Simulation summary

Task: estimate the AM05 result for antiperovskite Sr3SnO (space group Pm-3m) (+1.6% [001] uniaxial strain).
Answer: lowest optical phonon at the zone centre (negative if imaginary) 80.55 cm⁻¹

Task: estimate the HSE06 result for Hf2C (space group P-3m1).
Answer: lowest optical phonon at the zone centre (negative if imaginary) 128.9 cm⁻¹

Task: estimate the PBEsol result for ZnYScAl (space group F-43m).
Answer: lowest optical phonon at the zone centre (negative if imaginary) 136.7 cm⁻¹, electron-phonon coupling constant λ 0.235 and electrons' mean free path at 300 K 6.170 nm

Q: What does PBEsol give for YTiC (space group P4/nmm) (cell parameters taken from YTiO)?
A: The lowest optical phonon at the zone centre (negative if imaginary) is 113.8 cm⁻¹.

Task: estimate the PBEsol result for Na2SrPbBr6 (space group R3) (cell parameters taken from Na2SrPbCl6).
Answer: lowest optical phonon at the zone centre (negative if imaginary) 34.79 cm⁻¹, mean electronic relative permittivity 3.872, long-wavelength refractive index (mean over directions) 1.968 and birefringence (extraordinary less ordinary index) -0.031

Q: What does PET-OMat-S (machine-learned potential) give for CrB-type NbB (space group Cmcm) (+4.5% biaxial strain in the (010) plane)?
A: The lowest optical phonon at the zone centre (negative if imaginary) is 180.7 cm⁻¹.

Task: estimate the vdW-DF2 result for lead(II) chloride (space group P21/m) (+0.5% equibiaxial strain in (100)).
Answer: lowest optical phonon at the zone centre (negative if imaginary) 38.37 cm⁻¹

Q: What does r2SCAN give for InBNP (space group R3m) (P = 15 GPa)?
A: The lowest optical phonon at the zone centre (negative if imaginary) is 139.7 cm⁻¹, the mean lattice thermal conductivity at 300 K is 99.92 W/(m K), the lattice thermal conductivity across the c axis at 300 K is 118.0 W/(m K), the lattice thermal conductivity along the c axis at 300 K is 63.87 W/(m K) and the mean lattice thermal conductivity at 300 K with a single isotope of each element is 102.1 W/(m K).